[HSE06] ordered InAs0.25P0.75 in P-43m, no. 215, silicon replacing phosphorus (Si(P)), alloy with an ordered atomic arrangement: distance from the Si atom to its nearest neighbour, In (charge 0) = 2.55 Å, displacement of the Si atom from the lattice site (charge 0) = 0.07 Å